Calculated properties

formula & symmetry & system & method & remark & energy barrier to diffusion parallel to the (001) plane uncorrected for zero-point vibrations [eV] & ZPE-corrected (001) in-plane migration barrier (ZPE from r2SCAN) [eV] \\
\hline
VSi2 & P6222 & S migration by the interstitial mechanism, on the way S takes a site of Si and pushes that atom out & RPBE on rescaled r2SCAN geometries & not checked against measurements; an unconverged hop may be higher; reaching this path from the most stable site may cost more; by separate channels that join only at a higher energy & 0.29 & 0.28 \\